DFT results

| crystal | symmetry | case | theory | result | experiment |
|---|---|---|---|---|---|
| hafnium zirconium nitride (Hf$_3$Zr$_2$N$_4$) | No. 12 | - | r2SCAN | V/N 13.1 Å3/atom | - |
| Cs2AuH5 | I4mm | - | HSE06 | lattice parameter along the a axis 6.309 Å; c-axis length 9.457 Å; volumetric mass density 4.127 g/cc; mean NN distance 2.058 Å; shortest interatomic distance d$_{min}$ 1.636 Å | - |
| ZnCd$_3$Sn$_4$As$_6$Sb$_2$ | No. 1 | - | r2SCAN | volumetric mass density 5.588 g/cc; mean NN distance 2.613 Å; lattice parameter along the a axis 7.475 Å; b-axis lattice constant 7.527 Å; c-axis length 8.759 Å; mean Cd–neighbor distance (4 nearest neighbors) 2.691 Å | - |
| lanthanum cobalt nitride (La$_6$Co$_2$N) | No. 12 | (110) facet, 3.7 Å film | r2SCAN | specific surface energy 0.71 J m⁻² | - |
| Zr2ZnIn | I4/mmm | (100) surface, 10.8 Å film | PBEsol | specific surface energy 1.59 J m⁻² | - |
| Mo-Al compound Mo$_3$Al$_8$ | No. 12 | (100) facet, 13.5 Å film | LDA | DOS within ~0.2 eV of E$_F$ 0.463 states/eV per atom | - |
| InGaAl₈As₄Sb₆ | Pm | - | PBEsol | E$_f$ -0.18 eV/atom | - |
| TaAsO$_5$ | No. 85 | - | HSE06 | lattice parameter along the a axis 6.663 Å; c-axis length 3.976 Å; volumetric mass density 6.318 g/cc; mean NN distance 1.712 Å; shortest interatomic distance d$_{min}$ 1.669 Å | - |
| Co-Pd-Ni compound Co$_2$Pd$_2$Ni | No. 107 | (110) facet, 7.4 Å film | HSE06 | DOS within ~0.2 eV of E$_F$ 0.181 states/eV per atom; near-E$_F$ spin polarization -6.72 %; largest atomic spin magnetic moment 2.323 Bohr magnetons | - |
| Ga$_5$P$_2$AsSb$_2$ | No. 44 | (010) facet, 8.1 Å film | WC | CBM depth below vacuum 4.01 eV | - |
| Mg4Pd2Ag3 | P-3m1 | Cd substituting for Mg (next to 7 Ag, 4 Mg and 3 Pd), 1 in 16 | r²SCAN+SOC | DOS within ~0.4 eV of E$_F$ 0.331 states/eV per atom | - |
| calcium hafnium lead oxide (Ca$_2$HfPbO$_6$) | No. 14 | - | PBEsol | V/N 13.0 Å3/atom | - |
| potassium vanadium bromide (K$_2$VBr$_6$) | No. 225 | (111) facet, 17.6 Å film | PBEsol+DMFT | largest long-lived d-shell local moment in the paramagnetic state 1.130 Bohr magnetons; maximum equal-time d-shell moment 1.751 Bohr magnetons | - |
| yttrium silver sulfide (YAgS$_2$) | No. 5 | - | HISS | theoretical lowest direct bandgap 3.746 eV | - |
| Mn-Ir compound Mn$_3$Ir | No. 221 | (111) facet, 8.2 Å film | HSE06 | theoretical electronic band gap 0.00 eV | bulk Mn3Ir (L12 (AuCu3 type), Pm-3m): band gap = 0 eV (metallic, no gap) |
| Ir-Rh-Ni-Al compound IrRh$_2$NiAl$_4$ | No. 166 | neutral Ir vacancy, 32-atom cell | LDA | DOS within ~0.4 eV of E$_F$ 0.423 states/eV per atom | - |